{"formula": "WCl5 on an aminated monoclinic HfO2(001) slab with 3.8 bridging NH2 and 3.8 bridging OH per nm²", "case": "coverage 0.95 per nm², intact", "xc": "HSE06-D3//r2SCAN+rVV10", "remark": "not checked against measurements; partly dissociated, with a bond stretched by over 18%; the surface is metastable, as it has a lower form", "energy of adsorption, negative when adsorption is favorable [eV]": -2.34}
{"formula": "Mo(110) with one threefold-site O atom per two top-layer Mo atoms (2×1 periodicity)", "case": "C atom (in C2H6N; bonded to 3 H and N; one of 2 alike) of the adsorbed product of the step Ti(NMe2)4 → Ti(NMe2)3* + NMe2*, coverage 0.89 per nm²", "xc": "RPBE ΔSCF on r2SCAN+rVV10 geometries", "remark": "not checked against measurements; the product may have lower forms", "core-level C 1s binding-energy shift (relative to C bonded to 3 H and N in gaseous Ti(NMe2)4, a mean over 8 such atoms, after adding the adsorbate-free surface's work function) [eV]": -0.61}
{"formula": "α-cristobalite SiO2(101) with 4.9 single silanols per nm²", "case": "etch step (*NH)SiF(CH3)2 + HF(g) → *NH2 + SiF2(CH3)2(g) (HF breaking the last Si-N back bond), 1.63 nm² cell", "xc": "HSE06-D3(BJ)//r2SCAN+rVV10", "remark": "r2SCAN+rVV10 missed its lab check on barriers", "activation barrier relative to the adsorbed reactants [eV]": 0.63, "transition-state energy minus the sum of the isolated reactant energies [eV]": 0.29, "ΔE‡_rev (adsorbed products → TS) [eV]": 1.23}
{"formula": "alpha-aluminum oxide", "case": "substitutional yttrium impurity at the aluminum site paired with the oxygen self-interstitial, charge +1, spin 1/2, about C1 symmetry, nucleus: O with 1 O at 1.32 Å, 1 Al at 1.79 Å and 1 Y at 2.45 Å, part of the defect and with the most spin", "xc": "DD-PBE0 on HSE06 geometries", "Fermi contact hyperfine coupling a_iso of ¹⁷O [MHz]": -46.1, "¹⁷O anisotropic HFCC A_aniso (A∥ = A_iso + 2A_aniso) [MHz]": -98.4, "¹⁷O nuclear quadrupole coupling e²Qq/h [MHz]": 15.5, "∫(ρ↑ − ρ↓) dV over the atom's Voronoi cell [electrons]": 0.533}
{"formula": "clean Ru(0001)", "case": "band of the antisymmetric Ru-O stretch of O bonded to two Ru (one mode per cell) at the reacting site after the step RuO4 → RuO3* + O*, 1.0 nm² cell", "xc": "rev-vdW-DF2", "remark": "the product may have lower forms", "mean internuclear distance r of the bonds taking part in the stretch [Å]": 1.936}
{"formula": "excess Re atom in non-crystalline Ru50Zr50", "case": "relaxed from the largest voids, mean over sites", "xc": "RPBE on r2SCAN geometries", "remark": "not checked against measurements; a learned potential made the glass", "solution energy relative to bulk Re [eV]": 0.75, "E_sol at the TS of the minimum-barrier hop (vs. bulk Re) [eV]": 1.74}